Computed values

cubic CaSiO₃ perovskite, [001] axis strained uniaxially by -1% | DFT-HSE06 | computed Eg^dir 7.040 eV | strain energy per atom 0.843 meV per atom | uniaxial tensile stress (negative in compression) -3.015 GPa